Simulation summary

At the HSE06 level, the (001) surface of V2Ni3 in Cmcm (6.1 Å film) shows a D(E) averaged from about 0.2 eV below to about 0.2 eV above EF of 0.370 states/eV per atom, a DOS spin polarization near EF of 3.54 % and a maximum atom-resolved spin moment of 2.144 μB. According to r2SCAN+D3(BJ), an As dopant on a P site (site 4 of 7) in Al6BP7 in R3m, No. 160 (1 of 21 replaced) has a substitution energy E_sub of 0.37 eV. According to SG4, Cl substituting for Se (site 2 of 2) in Na2PdSe2 in Cmc21 (5% Cl) has a calculated largest gap near EF of 0.606 eV and a calculated ε(lowest unoccupied) − ε(highest occupied) of 0.000 eV. At the DD-r2SCANH level, a neutral vacancy on the In sublattice (site 1 of 2) in Al3In3N8Y2 in P-4, No. 81 (periodic cell with 32 atoms) shows a calculated largest gap near EF of 2.000 eV, a calculated ε(lowest unoccupied) − ε(highest occupied) of 2.000 eV, a cell spin magnetic moment of 1 μB and a maximum atom-resolved spin moment of 0.364 μB. According to HSE06, Co3Si(100) surface in Pmmn, No. 59 (d_slab = 5.9 Å) (remark: doubtful: it includes the strain energy of another functional's geometry) has a γ_surf of 1.18 J/m2. At the PBEsol level, CoGeZr(001) surface in P4/nmm, No. 129 (d_slab = 19.2 Å) shows a D(E) averaged from about 0.2 eV below to about 0.2 eV above EF of 0.845 states/eV per atom. According to HSE06, AgSbTe2(010) surface in C2/m, No. 12 (d_slab = 8.6 Å) has a calculated Eg (direct) of 0.875 eV. According to r2SCAN, La3LuTe2SeS in Pm has a calculated Eg of 0.00 eV. At the HSE06 level, the (010) surface of Mg2Cd2HgS5 in Cm (6.1 Å film) shows an electron affinity of 3.53 eV. According to r2SCAN, F6K2U in P-62m, No. 189 has a formation energy from the elements of -3.67 eV atom⁻¹. According to r2SCAN, a B dopant on a N site in delta-NW in P-6m2, No. 187 (12.5% B doping) has a unit-cell edge length a of 2.879 Å, a c-axis length of 2.865 Å, an average bond length at the dopant site (6 nearest neighbors) of 2.195 Å and a relative change in volume per atom of 0.988 %. According to r2SCAN, the (001) surface of ScIrAl2 in Cmcm (10.5 Å film) has a calculated Eg of 0.00 eV. At the r2SCAN level, a Cd dopant on an Ag site in Ag2Al3Ca2 in C2/m, No. 12 (1 of 12 replaced) shows a D(E) averaged from about 0.4 eV below to about 0.4 eV above EF of 0.436 states/eV per atom. At the TM level, Ba2CaSrTe4 in P2/m, No. 10 (remark: doubtful: it includes the strain energy of another functional's geometry) shows a ΔH_mix relative to BaSrTe2 (R-3m) and BaCaTe2 (R-3m) of 5.019 meV/atom. At the r2SCAN level, a Cd dopant on a Ru site in RuSn2 in I4/mcm, No. 140 (1 of 8 replaced) shows a unit-cell edge length a of 6.488 Å, a c-axis length of 5.745 Å, an average bond length at the dopant site (10 nearest neighbors) of 2.933 Å and a relative change in volume per atom of 2.918 %. According to PBEsol, Ta3V(110) surface in Fm-3m, No. 225 (d_slab = 9.1 Å) has a γ_surf of 2.53 J/m2. At the HSE06 level, NSc2Sn(10-10) surface in P6_3/mmc, No. 194 (d_slab = 14.1 Å) (remark: doubtful: it includes the strain energy of another functional's geometry) shows a γ_surf of 1.86 J/m2. According to LDA, AuSbSn2(11-20) surface in R-3m, No. 166 (d_slab = 6.3 Å) has a workfunction of 4.38 eV. At the HSE06 level, the (11-20) surface of Ta3TiC4 in R-3m (4.7 Å film) (remark: doubtful: it includes the strain energy of another functional's geometry) shows a γ_surf of 3.91 J/m2. According to DD-r2SCANH, a neutral Zn antisite on the Mg site in HgMg2Te5Zn2 in Imm2, No. 44 (periodic cell with 30 atoms) has a calculated largest gap near EF of 1.972 eV and a calculated ε(lowest unoccupied) − ε(highest occupied) of 1.972 eV. At the rMS-RPBEl level, Al4As2InSb3(010) surface in Cm, No. 8 (d_slab = 8.5 Å) (remark: doubtful: it includes the strain energy of another functional's geometry) shows a γ_surf of 0.49 J/m2. According to MACE-MPA-0 (machine-learned potential), a neutral Au vacancy in Sc3AuO in I4/mcm (30-atom cell, from the pure elements) has an E_form of 3.50 eV. At the r2SCAN level, a (10-10)-oriented film of GeHf6Sn2 (~13 Å thick, indexed on the ordered crystal's axes, outermost Sn replaced by Zn) shows a D(E) averaged from about 0.2 eV below to about 0.2 eV above EF of 0.973 states/eV per atom. According to LDA, LaOSn(100) surface in P4/nmm, No. 129 (d_slab = 4.0 Å) (remark: doubtful) has a D(E) averaged from about 0.2 eV below to about 0.2 eV above EF of 0.241 states/eV per atom.